According to r2SCAN meta-GGA, Cr2Pd2C (space group R-3m) has an electric field gradient V_zz at Cr of -1.64 ×10²¹ V/m², an EFG asymmetry parameter η at the Cr site of 0.82, a Cr quadrupolar coupling constant C_Q (absolute value) of 5.96 MHz, a position of the highest-frequency peak in the chromium NQR spectrum of 3.30 MHz, an electric field gradient V_zz at Pd of 6.79 ×10²¹ V/m² and an EFG asymmetry parameter η at the Pd site of 0.40.